Simulation summary

initially clean TiN(100) in which N is replaced by 3 Cl, 2.8 per square nanometre, recoil ejection of Ti from the surface, Ti given 9.7 eV along the outward surface normal, 1 Ti-N and 4 Ti-Cl bonds to the rest of the surface, Δz = 0.48 Å below the highest atom, 0.71 nm² cell, 0 K, single run
functional: r2SCAN molecular dynamics
peak restoring force on Ti: 3.91 eV/Å
vertical rise Δz of Ti at maximum force: 2.05 Å
polar angle of the outgoing velocity as the Ti comes free: 4 deg
tangential kinetic energy of the titanium atom as it breaks free of the surface: 0.00 eV
slab kinetic energy as the Ti atom clears the surface: 0.81 eV
max atomic displacement (slab atoms, at the time of Ti escape): 0.32 Å